[TASK] interstitial C near the interfaces of SiO2 on 4H-SiC(0001) and (000-1), 2.1 Å into the amorphous SiO2 from interface 1, the Si face, (0001), of 4H-SiC against SiO2, bonded to 1 O at charge +2, bonded to 1 H + 1 O + 1 Si at charge -1 (remark: one site in one model; its rebonding leaves an atom further out short of a bond; the defect moves or rebonds away from this site; its depth differs with its charge; the same calculation in HSE06 missed its lab check): transition level above valence band of 4H-SiC (+2/0) = 0.65 eV